With RPBE, we obtain for diffusion of the interstitial N along the coincidence interface of RhAl(110) with O-terminated α-quartz SiO2(0001) (periodic interface cell with 10:6 surface cells, 0° between the lattices, SiO2 strain 0.9% × -1.1%) (remark: the same calculation in r2SCAN missed its lab check; an idealized interface; metastable, as the host can rebuild around the defect) a segregation energy relative to the same defect in bulk RhAl (negative = favourable) of -2.93 eV.
Calculations on diffusion of the pair of substitutional S and a vacancy on Rh sites along the Σ5 (310)[001] symmetric tilt grain boundary in CsCl-type RhAl with PBEsol (remark: not checked against measurements) yield a segregation energy relative to the same defect in bulk RhAl (negative = favourable) of -2.38 eV.